Calculated properties

[scalar-relativistic PBE0] neutral B atom interacting with a neutral I atom in vacuum, pair energy minus the sum of the isolated-atom energies, lowest state found (remark: not checked against measurements): interaction energy (0.2 Å apart) = 5127.1 eV, interaction energy (0.25 Å apart) = 3207.0 eV, interaction energy (0.3 Å apart) = 2114.7 eV, interaction energy (0.35 Å apart) = 1469.1 eV, interaction energy (0.4 Å apart) = 1065.7 eV, interaction energy (0.45 Å apart) = 794.3 eV
[DFT-LDA] polar orthorhombic (Pca21) HfO2 with Zr on 50% of the cation sites, with the dopants filling adjacent cation planes in turn, normal to the polar phase's c axis, stress-free, Hf16Zr16O64 cell, uniform polarization reversal with the polar and spacer layers swapping roles (remark: not checked against measurements; another path to the same state is lower): switching barrier = 143.6 meV per formula unit
[rev-vdW-DF2] reaction MoCp(CO)* → Mo(CO)* + (Cp)* on Mo(110) (remark: this method missed its lab check; close to its periodic image, so may depend on the cell's size): activation barrier from the adsorbed reactant = 0.97 eV
[HSE] monoclinic hafnium dioxide, point defect Mo_Hf, charge +1, spin 1/2, about C1 symmetry, nucleus: O with 1 Mo at 2.05 Å and 3 Hf at 2.18 to 2.29 Å, 2.05 Å from the atom with the most spin: principal ¹⁷O hyperfine value (smallest in size) = 2.89 MHz, principal ¹⁷O hyperfine value (middle in size) = 6.27 MHz, principal ¹⁷O hyperfine value (largest in size) = -6.72 MHz, core-polarization part of the isotropic ¹⁷O hyperfine coupling = 0.54 MHz
[r2SCAN+rVV10] H-passivated Si(001)-(2×1) with −3.0% biaxial in-plane strain, reaction SiCl2(g) + H* → SiHCl2* (insertion in a surface bond) at a surface Si atom, 2.22 nm² surface cell: zero-point correction to the activation barrier (from the adsorbed state) = -0.02 eV, zero-point correction to the transition-state energy (relative to the separated reactants) = -0.01 eV, zero-point correction to the adsorption energy before reaction = 0.02 eV, zero-point correction to the reaction energy (from the separated reactants to the product) = 0.07 eV
[PBE0-D3(BJ)//ωB97X-D3(BJ)] gas-phase dissociative electron attachment e⁻ + ZnMeBr → ZnMe + Br⁻ (remark: not checked against measurements): thermochemical threshold energy at 0 K = 0.82 eV
[PBE0-D3(BJ)/SMD//B3LYP-D4] reaction SiF2(OH)(CH3) + HF → CH4 + SiF3(OH) in aqueous solution, 1 molar in pure water, molecules treated as undissociated, explicit solvent omitted (remark: checked against only a few measurements; the continuum hydrates HF too weakly): Gibbs energy of reaction at 25 °C = -101.8 kJ/mol
[scalar-relativistic r2SCAN] an isolated pair of neutral Ga and Hg atoms, lowest electronic state found: highest occupied orbital energy (0.8 Å apart) = -5.15 eV, highest occupied orbital energy (0.9 Å apart) = -5.34 eV, highest occupied orbital energy (1 Å apart) = -4.84 eV, highest occupied orbital energy (1.1 Å apart) = -5.35 eV, highest occupied orbital energy (1.2 Å apart) = -5.08 eV, highest occupied orbital energy (1.3 Å apart) = -4.74 eV
[RPBE//rev-vdW-DF2] CH3OH(ads) → CH3O(ads) + H(ads) on Si-terminated PtSi(011) (axes b < a < c): activation barrier from the adsorbed reactant = 0.37 eV, energy of the transition state relative to the gas-phase reactant = 0.12 eV
[ωB97M-V without VV10//ωB97X-D3(BJ)] gaseous HfCl(NMe2)3, name: chlorotris(dimethylamido)hafnium: dipole moment = 2.95 D
[transition-state theory on rev-vdW-DF2//r2SCAN+rVV10] amorphous Si3N4 with 4.3 NH2 and 4.3 NH per nm², trimethylamine adsorbed, 1.16 nm² cell (remark: not checked against measurements; one patch of a glass that a learned potential made; the slab has a lower form): Arrhenius activation energy of molecular desorption (250 °C) = 0.40 eV, log10 of the rate constant of molecular desorption in s⁻¹ (150 °C) = 10.9, log10 of the rate constant of molecular desorption in s⁻¹ (250 °C) = 11.9, log10 of the rate constant of molecular desorption in s⁻¹ (350 °C) = 12.5, log10 of the rate constant of molecular desorption in s⁻¹ (450 °C) = 12.9
[r²SCAN] rhombohedral YOF (R-3m), S on O's site: Bader charge of the S atom (defect charge -3) = -1.32 e, Bader charge of the S atom (defect charge -4) = -1.33 e
[PBE0-D3(BJ)//ωB97X-D3(BJ)] F atom loss from gaseous CF3COF to form CF3CO, parent molecule: trifluoroacetyl fluoride (remark: not checked against measurements): bond dissociation energy at 0 K = 5.03 eV
[r2SCAN-D4//ωB97X-D3(BJ)] gas-phase proton-transfer reaction BF3 + HCl → BClF2 + HF: reaction enthalpy at 298 K = 66.2 kJ/mol
[r²SCAN] non-crystalline InGaZnO4, O atom (bonded to 1 In, 1 Ga and 1 Zn; 1.73 Å from the defect) at an O vacancy holding two H (charge +2; as one H on metal and a hydroxyl; the missing O was bonded to 2 In, 1 Ga and 1 Zn; nearest metals In at 2.0 Å, Zn at 2.1 Å, Ga at 2.3 Å, In at 2.8 Å and Zn at 3.2 Å) (remark: such values missed their lab check; a learned potential made the glass; the sign means little, as η is near 1): quadrupole coupling C_Q of ¹⁷O = 3.97 MHz, field-gradient asymmetry η = 0.97
[r2SCAN+rVV10] fluorinated α-Al2O3(0001) with 15.3 F/nm², ligand transfer F* + BCl3 → Cl* + BFCl2, which hands Cl to a top Al atom (originally bonded to 3 O and 3 F), 1.37 nm² surface cell (remark: a surface atom is also pulled from its site; the product has a lower form): length of the new Cl-Al bond in the product = 2.05 Å
[LAK on r2SCAN geometries] non-crystalline In-Zn oxide of metal composition In:Zn = 1:2, In atom (bonded to 6 O; 3.86 Å from the defect) at interstitial H (charge -1; as H on metal; nearest metals Zn at 1.5 Å, In at 2.2 Å, Zn at 2.5 Å, In at 2.6 Å and Zn at 2.8 Å) (remark: such values missed their lab check, which had only other elements; a learned potential made the glass; usually not the lowest form at this charge; includes a lasting rearrangement of the glass): quadrupole coupling C_Q of ¹¹⁵In = 138 MHz
[PBEsol + non-self-consistent spin-orbit coupling on rescaled r2SCAN geometries] MoSi2 (I4/mmm), free-standing 0.46 nm diameter [100] nanowire, 4 atoms per repeat, as Mo2Si2, 300 K, current along the wire (remark: not checked against measurements; functionals differ widely on its moments): ballistic conductance = 3.01 G₀, ballistic conductance per cross-sectional area = 1.41 ×10¹⁵ S/m², ratio to the bulk's ballistic conductance per area = 12.0, ratio to the bulk's conductivity (at the same constant relaxation time) = 13.9
[DFT-LDA] wurtzite-type GaN with scandium substituted on 8.33% of the cation sites, (0001) film, in-plane biaxial strain +2%, a single quasi-random Ga44Sc4N48 configuration (remark: not checked against measurements): static permittivity perpendicular to c (at fixed strain) = 10.63, static permittivity along c (at fixed strain) = 11.83
[harmonic transition-state theory on r2SCAN+rVV10//rev-vdW-DF2] dissociation of adsorbed N2 to 2 adsorbed N atoms on the Si termination of tetragonal WSi2(112) (remark: the same calculation in rev-vdW-DF2 missed its lab check on barriers; the surface itself rearranges): log10 of the forward rate constant in s⁻¹ (200 °C) = -1.1, log10 of the forward rate constant in s⁻¹ (300 °C) = 0.6, log10 of the forward rate constant in s⁻¹ (400 °C) = 1.9, log10 of the backward rate constant in s⁻¹ (300 °C, per site at unit coverages) = -12.5, log10 of the reaction probability per collision from the gas (300 °C) = -11.5
[r²SCAN] lithium metatantalate (LiTaO3) (R3c, no. 161), LiNbO3-type phase, under pure shear stress on (01-12) along [0-111]: shear modulus (at small strain) = 87 GPa
[RPBE//rev-vdW-DF2] AlF3(ads) → AlF2(ads) + F(ads) on RhAl(110) with mixed Al/Rh termination (remark: this method puts whole depositions too far uphill): reaction energy (each species adsorbed separately) = 0.50 eV
[PBE0-D3(BJ)//ωB97X-D3(BJ)] the gas-phase dissociative ionization e⁻ + ZnCl2(CO) → ZnCl(CO)⁺ + Cl + 2 e⁻ (remark: not checked against measurements): thermochemical threshold energy at 0 K = 11.56 eV
[RPBE//rev-vdW-DF2] an adlayer of cod on Rh(111), 1.01 nm² cell, cod: 1,5-cyclooctadiene (remark: not checked against measurements): mean adsorption energy per adsorbate (negative if bound) (1.0 per nm²) = 0.05 eV, mean adsorption energy per adsorbate (negative if bound) (2.0 per nm²) = 0.23 eV, mean adsorption energy per adsorbate (negative if bound) (3.0 per nm²) = 0.45 eV
[HSE] wurtzite-type AlN with lutetium substituted on 4.17% of the cation sites, cell and ions relaxed to zero stress, single Al46Lu2N48 SQS cell (remark: the same calculation in r2SCAN+rVV10 missed its lab check): optical permittivity perpendicular to c = 4.23, optical permittivity along c = 4.40
[r²SCAN] ruthenium metal (Ru) (P6_3/mmc, no. 194), freestanding NW (wire axis ∥ [2-1-10], D = 1.21 nm), 23 atoms/cell (remark: magnetic here, unlike the bulk, perhaps spuriously; functionals differ widely on its moments; its moments gain little, and may vanish with more k-points): density of states at the Fermi level = 1.15 states/(eV atom)
[r2SCAN+rVV10] (Ca, Nb)-codoped t-HfO2 (P42/nmc) with dopants on 3.12% and 6.25% of cation sites, respectively, cell and ions relaxed to zero stress, single Hf29Nb2CaO64 SQS cell (remark: the tetragonal cell is distorted, and is tetragonal only on average): effective coordination number of Nb = 5.4, mean bond length of Nb = 1.967 Å, effective coordination number of Hf = 6.8, mean bond length of Hf = 2.139 Å, effective coordination number of Ca = 7.9, mean bond length of Ca = 2.356 Å
[harmonic transition-state theory on RPBE//rev-vdW-DF2] cleavage of hydrogen from surface-bound SiHI3, with SiI3 and H both staying adsorbed, on CoSi2(111) terminated by silicon (remark: the saddle is mainly another motion than the bond's breaking; the reactant is unbound in this method, so this means little): log10 of the forward rate constant in s⁻¹ (200 °C) = 8.8, log10 of the forward rate constant in s⁻¹ (300 °C) = 9.5, log10 of the forward rate constant in s⁻¹ (400 °C) = 10.0
[PBE0-D3(BJ)/SMD//B3LYP-D4] the aqueous cleavage of the Al-O bond of Al(OH)2(H2O)-OSi(OH)3 (a cluster model of a silicate of Al) by HO2⁻ (keeping its O-O bond), 3 further explicit waters, etchant at 1 mol/L, a path on which the metal first binds the new group (remark: this method missed its lab check; the metal has fewer neighbors than in many solids, so may react far more easily than its film; the metal may hold too few waters; ωB97M-V's barriers on metals are below measured ones; forms with a further bridge, which can be much lower, were left out): Gibbs energy barrier at 25 °C (largest rise from the reactants or any minimum reached first) = 68.1 kJ/mol, log10 of the Eyring rate per bond in s⁻¹ (25 °C, 1 mol/L of etchant) = 0.9
[r2SCAN+rVV10] dried amorphous SiO2 with 1.4 × 10¹⁴ free OH/cm² and strained, exposed surface Si, SiHCl3 adsorbed, 1.45 nm² supercell (remark: not checked against measurements; one patch of a glass that a learned potential made; the slab has a lower form): molecular adsorption energy (negative if bound) = -0.57 eV
[transition-state theory on optB88-vdW//r2SCAN+rVV10] clean TiN(100), reaction RuO4 → RuO3* + O* at a full inhibitor layer of pivalic acid (bound by tBuCOOH → C5H9O2* + ½ H2; 3.9 per nm²), 1.78 nm² surface unit cell, gas-phase pressure of 10 Pa (remark: not checked against measurements; each molecule is taken to wait as the bound ion; from a constrained structure, not a true saddle; its electronic state is in doubt; the adsorbed precursor is ionized, so this holds only at about one per cell; the reference layer relaxed to a lower form; the top may be a constrained point on the way into the layer; with estimated vibrations): log10 of the net rate per site in s⁻¹, ignoring competing reactions (150 °C) = -7.0, log10 of the net rate per site in s⁻¹, ignoring competing reactions (250 °C) = -5.3, log10 of the net rate per site in s⁻¹, ignoring competing reactions (350 °C) = -4.3
[HSE06 on r2SCAN+rVV10 geometries] polar orthorhombic (Pca21) Hf0.5Zr0.5O2 with Ga on 6.25% of the cation sites and compensating vacancies on 1.56% of the O sites, clamped to the polar phase's (001) plane at 0% biaxial strain, in its own lowest orientation, one quasi-random Hf15Zr15Ga2O63 cell (remark: not checked against measurements): energy relative to the polar Pca21 film = 0.0 meV per formula unit